Simulation summary

crystal & space group & system & method & remark & result \\
\hline
a-SiO$_2$ surface at a coverage of 4.1 OH/nm² & - & band of the symmetric C-H stretch of CH2 bonded to C and N (mixed with the symmetric C-H stretch of CH3 bonded to N; 2 modes per cell) at the reacting site before the step O-H* + O-Hf(NEtMe)3* → (O)2Hf(NEtMe)2* + HNEtMe (earlier: Hf(NEtMe)4 binds at O-H and loses NEtMe as HNEtMe), 1.5 nm² cell & GGA-PBEsol & one small patch, and a learned potential made the glass & ⟨d⟩ of the stretching bonds 1.113 angstrom \\
perovskite SrTiO$_3$:Sn (7 Sn_Ti per 8 f.u.) & - & one quasi-random cell, stress-free, space group P-1, pseudocubic axes a ≤ b ≤ c & GGA-PBEsol & not checked against measurements & lattice parameter a 4.020 angstrom; b 4.025 angstrom; c-axis length 4.028 angstrom; formula-unit volume 65.17 Å³; average inter-octahedral bond angle at the shared anions 157.6 °; maximum deviation of the cell angles from 90° 0.1 ° \\
monoclinic HfO2 & P21/c & C on O's site next to S on O's site, charge -2, at a 4-fold site of O and a 3-fold site of O, C1 symmetry & RPBE at r²SCAN's lattice & - & ⟨d(C–Hf)⟩ over 4 Hf neighbors of the defect C 2.119 angstrom \\
SiCl on NiSi(111) with mixed Ni/Si termination & - & 1.16 nm² cell & rev-vdW-DF2 & at best metastable in rev-vdW-DF2 & work function at a coverage of 10.4 per nm² 5.56 eV; average Bader charge per adsorbate at a coverage of 10.4 nm⁻² 0.05 e \\
gaseous WBr4 & - & - & PBE0-D3(BJ) & - & total dipole moment 0.00 D; ε$_{HOMO}$ -6.43 eV; calculated HOMO-LUMO energy gap 3.37 eV; E$_{ZPVE}$ 8.4 kJ mol⁻¹; S⦵(298 K) 412 J/(mol K); ω of the strongest IR band (harmonic) 286 cm-1 \\
freestanding (11-20)-oriented film of wurtzite AlN (P63mc, 10 cation layers thick) & - & with 1 HCl taken up on each face per 27 Å² cell & r²SCAN on r²SCAN+rVV10 geometries & not checked against measurements; sensitive to the arrangement of H & magnitude of the vacuum-level offset between the two faces 0.00 eV \\
HfI$_4$ + HCl → HfClI$_3$ + HI (gas-phase protonolysis) & - & - & transition-state theory with Eckart tunneling on ωB97M-V//ωB97X-D3(BJ) & this method missed its lab check on rates & log10 of the ratio of reaction rate to collision rate at 100 °C in the high-pressure limit -7.4; log10 of the ratio of reaction rate to collision rate at 200 °C in the high-pressure limit -6.5; log10 of the ratio of reaction rate to collision rate at 300 °C in the high-pressure limit -5.9; log10 of the ratio of reaction rate to collision rate at 400 °C in the high-pressure limit -5.4 \\
cleavage of the Si–N bond in the silicon nitride model cluster Si(NH$_2$)$_2$F-NHSiH$_3$ by aqueous OH⁻ in the presence of N(CH$_3$)$_4$⁺ & - & 3 further explicit waters, etchant at 1 mol/L, its parts already together, associative path & LC-ωPBE-D3(BJ)/SMD//B3LYP-D4 & this method missed its lab check; the change with temperature is unreliable; probably overstates the barrier, as another protonated group would leave first; ωB97M-V's Si-N barriers are far below those from measured etch rates & decadic logarithm of the Eyring–Polanyi rate per bond in s⁻¹ at 80 °C with the pre-formed etchant complex at 1 mol dm⁻³ 4.3 \\
gas-phase ion-pair formation e⁻ + MoCp2Cl2 → MoCpCl2⁺ + Cp⁻ + e⁻ & - & - & PBE0-D3(BJ)//ωB97X-D3(BJ) & not checked against measurements & thermodynamic energy threshold E$_{thr}$ at 0 K 7.94 eV \\
Chevrel-phase Mo$_3$S$_4$ & - & r2SCAN structure & LAK + Boltzmann transport with a constant relaxation time & the same calculation in r2SCAN missed its lab check on Hall coefficients for a constant mean free path; the mean Hall coefficient's sign depends on the scattering that is assumed & weak-field ordinary Hall coefficient at 295 K with the magnetic field along the a axis -2.41 ×10⁻¹⁰ m³/C; ordinary Hall coefficient R$_0$ in the low-field limit (T = 295 K, H ∥ c, negative for electrons) 16.0 ×10⁻¹⁰ m³/C; directionally averaged low-field Hall coefficient R$_0$ at T = 295 K 3.72 ×10⁻¹⁰ m³/C \\
amorphous Si3N4 with 4.3 NH2 and 4.3 NH per nm² & - & reaction Mo(cht)(CO)3 → Mo(cht)(CO)2* + CO (Mo(cht)(CO)3 = tricarbonyl(cycloheptatriene)molybdenum), 1.16 nm² cell, gas at 10 Pa & transition-state theory on rev-vdW-DF2//r²SCAN+rVV10 & this method missed its lab check on sticking probabilities; its edge-sharing tetrahedra may be unusually reactive; one patch of a glass that a learned potential made; the slab has a lower form & log10(r$_{net}$ / s⁻¹) per site at 150 °C, competing reactions neglected -11.2; log10(r$_{net}$ / s⁻¹) per site at 250 °C, competing reactions neglected -9.4; log10(r$_{net}$ / s⁻¹) per site at 350 °C, competing reactions neglected -8.1; log10(r$_{net}$ / s⁻¹) per site at 450 °C, competing reactions neglected -7.2 \\
cyclo[CCHCHCHCH] adsorbed on Mo/Si-terminated tetragonal MoSi2(110) & - & - & RPBE//rev-vdW-DF2 & the same calculation in rev-vdW-DF2 missed its lab check & formation energy relative to CH$_4$(g) and H$_2$(g) 6.75 eV \\